Calculated properties

Formula & Symmetry & Case & Method & Result & expt. \\
\hline
Ba8Zn7Tc(CO3)8F16 & Pm & - & r2SCAN & density 5.02 g/cm^3; ΔE vs. competing phases 47 meV atom⁻¹; cohesive energy 5.26 eV per atom & - \\
Bi$_6$WO$_{12}$ & R$\bar{3}$, #148 & - & r2SCAN & density 9.19 g/cm^3; ΔE vs. competing phases 13 meV atom⁻¹; cohesive energy 4.47 eV per atom & - \\
Na8Tl7Ni8SbF48 & P3 & - & HSE06 & density 5.02 g/cm^3; ΔE vs. competing phases 49 meV atom⁻¹ & - \\
TeBrCl & P2$_1$/c, #14 & - & r2SCAN+rVV10 & density 4.45 g/cm^3; ΔE vs. competing phases 172 meV atom⁻¹; cohesive energy 2.10 eV per atom & - \\
ordered NbW$_{0.125}$Mo$_{0.875}$O$_4$ & Fmm2, #42 & - & r2SCAN+U & density 6.11 g/cm^3; ΔE vs. competing phases 18 meV atom⁻¹; DOS at E$_F$ 0.12 per eV per atom & - \\
spinel ZnGa2O4 & Fd-3m & - & r2SCAN+rVV10 & density 6.20 g/cm^3; ΔE vs. competing phases -62 meV atom⁻¹; cohesive energy 4.77 eV per atom & density 6.1544 g/cm³ \\
YThPd$_2$ & Amm2, #38 & - & r2SCAN & density 9.46 g/cm^3; ΔE vs. competing phases -12 meV atom⁻¹; cohesive energy 5.43 eV per atom; DOS at E$_F$ 0.88 per eV per atom & - \\
In5Pb & Cmmm & - & r2SCAN & density 7.95 g/cm^3; cohesive energy 2.46 eV per atom; DOS at E$_F$ 0.45 per eV per atom & - \\
InF$_3$ & R$\bar{3}$c, #167 & spin-unpolarized & r2SCAN & density 4.83 g/cm^3; cohesive energy 4.04 eV per atom & InF3 (R-3c): density 4.4 g/cm³, cohesive energy 4.31 eV per atom (heats of formation) \\
V$_{11}$Cr$_4$ & P4$_2$/mnm, #136 & - & r2SCAN & density 6.58 g/cm^3; ΔE vs. competing phases 86 meV atom⁻¹; cohesive energy 4.27 eV per atom; DOS at E$_F$ 0.95 per eV per atom & - \\
KCuHf$_2$Se$_5$ & Cmcm, #63 & - & r2SCAN & density 6.12 g/cm^3; cohesive energy 4.74 eV per atom & - \\
HfZr$_4$N$_6$ & C2/m, #12 & - & PBEsol & density 7.56 g/cm^3; ΔE vs. competing phases 23 meV atom⁻¹; DOS at E$_F$ 0.23 per eV per atom & - \\